Simulation summary

intermetallic Mn₄FeIr₃ [I4/mmm, no. 139] by MACE-MPA-0 (machine-learned potential) → E_form -0.13 eV/atom
intermetallic WCo₄Al [F-43m, no. 216] by MACE-MPA-0 (machine-learned potential) → E_form -0.07 eV/atom